{"formula": "MgCdZn2O4", "sg": "Pmm2", "case": "Al substituting for Zn, 1 in 8", "xc": "PBEsol", "remark": "doubtful", "energy of substitution [eV]": -3.36}
{"formula": "Ta₂TiSi₂C₅", "sg": "P3m1, trigonal", "case": "germanium atom occupying a carbon lattice site (next to 4 Si), 1 in 15", "xc": "TM", "remark": "doubtful: it includes the strain energy of another functional's geometry", "energy of substitution [eV]": 1.15}
{"formula": "GaAlAsSb", "sg": "Cm", "case": "Zn substituting for Ga (site 1 of 3), 1 in 9", "xc": "HSE06", "remark": "doubtful: it includes the strain energy of another functional's geometry", "energy of substitution [eV]": 0.68}
{"formula": "trilead tetraoxide", "sg": "Pbam, orthorhombic", "case": "selenium atom occupying an oxygen lattice site (4-fold site), 1 in 16", "xc": "PBEsol+D3(BJ)", "remark": "doubtful: it includes the strain energy of another functional's geometry", "energy of substitution [eV]": 2.78}
{"formula": "211 MAX phase Ti₂AlC", "case": "magnesium atom occupying a titanium lattice site, 1 in 16", "xc": "HSE06", "energy of substitution [eV]": 2.73}
{"formula": "CaAl₂Se₄", "sg": "Cccm, orthorhombic", "case": "zinc atom occupying an aluminum lattice site, 1 in 12", "xc": "LDA", "remark": "doubtful: it includes the strain energy of another functional's geometry", "energy of substitution [eV]": 1.99}
{"formula": "Mg₂Zn₄Se₃Te₃", "sg": "Cm, monoclinic", "case": "bismuth atom occupying a tellurium lattice site (next to 4 Zn), 1 in 9", "xc": "MACE-MPA-0 (machine-learned potential)", "energy of substitution [eV]": 1.67}
{"formula": "SrMgPdZn", "sg": "R3m, rhombohedral", "case": "calcium atom occupying a strontium lattice site, 1 in 13", "xc": "PBEsol", "energy of substitution [eV]": 0.05}
{"formula": "C15 NbCr2", "sg": "Fd-3m", "case": "Fe substituting for Cr, 1 in 16", "xc": "r²SCAN", "energy of substitution [eV]": 0.30}
{"formula": "WAlO₄", "sg": "C2/m, monoclinic", "case": "rhenium atom occupying a tungsten lattice site, 1 in 6", "xc": "HSE06", "remark": "doubtful: two programs disagree under PBEsol", "energy of substitution [eV]": 1.85}
{"formula": "WMn2", "sg": "Fd-3m", "case": "Cr substituting for Mn, 1 in 16", "xc": "r²SCAN+rVV10", "energy of substitution [eV]": 0.13}
{"formula": "D019 YAl3", "sg": "P63/mmc", "case": "Ga substituting for Al, 1 in 18", "xc": "SevenNet-l3i5 (machine-learned potential)", "energy of substitution [eV]": -0.36}
{"formula": "Ba₂As", "sg": "Pnma, orthorhombic", "case": "silicon atom occupying an arsenic lattice site, 1 in 8", "xc": "PBEsol", "energy of substitution [eV]": 1.48}
{"formula": "enargite-type copper selenophosphate", "case": "manganese atom occupying a copper lattice site (site 2 of 2), 1 in 12", "xc": "SevenNet-l3i5 (machine-learned potential)", "energy of substitution [eV]": -0.38}
{"formula": "magnesium aluminium oxide spinel", "sg": "Fd3̄m, cubic", "case": "germanium atom occupying an aluminum lattice site, 1 in 16", "xc": "r²SCAN", "energy of substitution [eV]": 6.59}
{"formula": "AgCd₂TlS₄", "sg": "I4̄2m, tetragonal", "case": "oxygen atom occupying a sulfur lattice site, 1 in 16", "xc": "r²SCAN+D3(BJ)", "energy of substitution [eV]": -0.22}